DFT results

ZnSb2 (space group P212121, #19) by r²SCAN+rVV10 → E_f 0.03 eV per atom
TaReO6 (space group P4, #75) by r²SCAN → volume per atom 13.8 Å^3/atom